Computed values

Formula, Symmetry, System, Method, Remark, Result
TiP, Fm-3m, started as rocksalt, GGA-PBEsol, -, atomic volume 15.0 Å3/atom
rhombohedral Zr2Hf2C3N, "R-3m, No. 166", -, r²SCAN, -, lattice parameter along the a axis 3.287 Å; lattice constant c 32.20 Å; density ρ 9.744 g/cc; average nearest-neighbor distance 2.289 Å; minimum first-shell distance around N 2.338 Å; longest N–neighbour distance in the first coordination sphere 2.338 Å
L11 PtPd, -, "[11-20], [0001] shear strain component = +3%", LDA, -, mean density of states in a window of roughly ±0.2 eV centred on EF 1.775 states/eV per atom; mean Fermi velocity ⟨vF⟩ 3.606 10⁵ m/s; strain energy 2.263 meV atom⁻¹; τ_shear 1.707 GPa
TiRuIrAl, P4mm, +1% uniaxial strain along [110], GGA-PBE, without LO-TO splitting, top zone-centre optical mode 396 1/cm
LiNbO3-type SnMgO3, -, under 5 GPa pressure, PBE+D3(BJ), -, atomic volume 11.2 Å3/atom
tetragonal ZnCuO2, "P-4m2, No. 115", -, SevenNet-l3i5 (machine-learned potential), without LO-TO splitting, top zone-centre optical mode 439 1/cm
trigonal AlIn5N6, "P3m1, No. 156", +0.75% isotropic strain within the (0001) plane, GGA-PBE, -, "strain energy 1.115 meV atom⁻¹; average in-plane normal stress (+ tensile, − compressive) 1.819 GPa"
rhombohedral Sn6Ge3Si, "R3m, No. 160", -, MACE-MPA-0 (machine-learned potential), without LO-TO splitting, top zone-centre optical mode 284 1/cm